Simulation summary

We ran DFT-r2SCAN on MgPd3HgIn in P3m1 and found that its dissimilarity of the filled palladium d states to those of copper is 0.07 eV.